Computed values

compound	case	method	remark	Arrhenius activation energy of molecular desorption at 250 °C [eV]	log10 k_des (k_des in s⁻¹) for desorption of the intact molecule at 150 °C	log10 k_des (k_des in s⁻¹) for desorption of the intact molecule at 250 °C	log10 k_des (k_des in s⁻¹) for desorption of the intact molecule at 350 °C
OH-terminated amorphous SiO₂ (4.1 OH nm⁻²)	Mo(CO)6 adsorbed on a full inhibitor layer of 2,2,6,6-tetramethyl-3,5-heptanedione (enol) (bound by Hthd + OH* → C11H19O2* + H2O; 1.4 per nm²), cell footprint 1.45 nm²	transition-state theory on optB88-vdW//r²SCAN+rVV10	not checked against measurements; one patch of a glass that a learned potential made; the reference layer relaxed to a lower form; the slab has a lower form; with estimated vibrations	0.65	8.7	10.2	11.2